Simulation summary

Crystal	Space group	Case	Theory	Result
Zr5C4O	R-3m	-	r²SCAN with the coupling to phonons	r2SCAN electronic specific heat coefficient γ, including any spin-orbit correction 15.03 mJ/(mol K²)
V11NiO18	P1	-	r²SCAN+U	V/N 10 Å^3/atom
ordered MgSe0.5S0.5 (11-20) surface	R3m	-	DFT (r2SCAN)	E_surf 0.6 J m⁻²
Cu5RbS3	Pmma	-	Kwant, on bands from HSE06 with spin-orbit coupling	tunnel diode peak current density J_P -0.63 log₁₀ of A/cm²; tunnelling resistance at zero bias -1.7 log₁₀ of Ω cm²; tunneling current density at 0.3 V reverse bias 3.6 log₁₀ of A/cm²
AlNb3B8	P6/mmm	-	DFT (r2SCAN)	calculated density 5.97 g/cc; energy relative to competing phases 43 meV per atom; cohesive energy 6.61 eV per atom; DOS(E_F) 0.27 per eV per atom
InZn2AgTe4	I-42m	-	r²SCAN+rVV10	electron density-of-states effective mass 0.10 m_0; density of states effective mass of holes m_dh 1.08 m_0; smallest splitting between the lowest and next conduction bands near the conduction band minimum 1.19 eV; minimum directional electron effective mass 0.10 m_0; m*_e along the heaviest axis 0.11 m_0; energy separation between the CBM and the opposite-spin conduction band edge 0.00 eV
MgSbF5	P21/c	-	hybrid DFT (HSE06)	theoretical min. direct gap 5.60 eV
GeAsSe	Pnna	-	phonons at Γ and the response to a field (r²SCAN+rVV10)	AMSET input static dielectric constant ε_0 10.8; effective polar optical phonon energy 16 meV
CuAl5S8	F-43m	-	strained cells' levels (r²SCAN, without spin-orbit coupling)	hole deformation potential 1.0 eV
Ga3Au2Pd	P-3m1	-	DFT (r2SCAN)	calculated density 11.84 g/cc; energy relative to competing phases 181 meV per atom; cohesive energy 3.43 eV per atom; DOS(E_F) 0.36 per eV per atom
Mg3SeS2	P-3m1	temperature: 300	DFT (r2SCAN)	κ_L along c at 300 K (r2SCAN-BTE) 5.14 W/mK
AlZr4Ge7 (116) surface	I-4m2	-	DFT (r2SCAN)	E_surf 1.4 J m⁻²
Ta2NiMg2O8	C2/c	-	r²SCAN+U, quasi-harmonic to first order	orientation-averaged CLTE at 300 K calculated with r²SCAN+U 7.4 ppm/K; mean linear thermal expansion coefficient from 300 to 1000 K calculated with r2SCAN+U 8.9 ppm/K; r2SCAN+U Grüneisen parameter γ at 300 K 1.217; r2SCAN+U thermal pressure coefficient at 300 K 3.40 MPa/K
TiTe3 (101) surface	P21/m	-	r²SCAN+rVV10	vacuum work function 4.7 eV
Sn5Pt3Nd2	Cmc21	-	isotropic Eliashberg theory in r²SCAN	isotropic Eliashberg T_c 0.2 K
Ag2InAlSe4	I-4	-	DFT (r2SCAN)	net spin moment 0.0 μB per atom